KNi2P4 (Fddd, #70) | DFT (PBE) | ΔHf -0.40 eV per atom
MgSc2C2 (P-6m2, #187), -1% (0001) biaxial strain | MACE-MPA-0 (machine-learned potential) (remark: without LO-TO splitting) | ω_max(Γ) 598 1/cm
Bi2GaSbTe6, sheet | DFT (PBEsol) | electron affinity 4.82 eV
ordered TiSi0.625Ge0.375 (P2/m, #10) | PET-OMAD-S (machine-learned potential) (remark: doubtful) | average volume per atom 14.6 A^3/atom